First-principles data

Formula  Case  Theory  Remark  Result
the aqueous cleavage of the Si-O bond of Si(CH3)(OH)2-OSiH3 (a cluster model of a low-k organosilicate) by OH⁻  2 further explicit waters, etchant at 1 mol/L, associative path  DLPNO-CCSD(T)/CBS//B3LYP-D4 plus ωB97M-V/SMD solvation  this method missed its lab check  Gibbs energy of activation at 25 °C taken as the largest increase from the reactants or any preceding minimum 58.5 kJ mol⁻¹; log10 k (Eyring, per bond, k in s⁻¹, 25 °C, 1 M etchant) 2.5
gas-phase ligand-exchange TS for Pt(CH2CHCH2)2 + Ga(CH3)3 → Pt(CH2CHCH2)(CH3) + Ga(CH2CHCH2)(CH3)2  reaction path with spin multiplicity 1  ωB97X-D3(BJ)  -  Pt···C separation in the bond undergoing cleavage 2.13 Å; Pt-C Mayer bond order (breaking bond) 1.29; Ga···C separation in the bond undergoing cleavage 2.35 Å; Ga-C Mayer bond order (breaking bond) 0.45; forming Pt–C bond length 2.23 Å; Mayer bond index for the forming Pt-C bond 0.59
amorphous ternary oxide containing indium and gallium in a mole ratio of 1 to 1  O atom (bonded to 3 In at 2.04 to 2.10 Å), defect-free, melt-quenched sample 7  HSE06 on r²SCAN geometries  such values missed their lab check; a learned potential made the glass  ¹⁷O C_Q 5.36 MHz
α-cristobalite SiO2(101) surface with a single-silanol density of 4.9 nm⁻²  reaction O-WCl4* + BH3 → O-WHCl3* + BH2Cl (ligand swap with a co-reactant; following O-H* + WCl5 → O-WCl4* + HCl; the grafted W is bonded to one O and one OH of the surface), 1.63 nm² surface cell  transition-state theory on HSE06-D3(BJ)//r²SCAN+rVV10 with a ωB97M-V cluster correction  not checked against measurements; a lower path may exist; the products lie above the transition state  log10(k/s⁻¹) from the adsorbed state at 100 °C 6.8; log10(k/s⁻¹) from the adsorbed state at 200 °C 8.4; log10(k/s⁻¹) from the adsorbed state at 300 °C 9.5; log10(k/s⁻¹) from the adsorbed state at 400 °C 10.2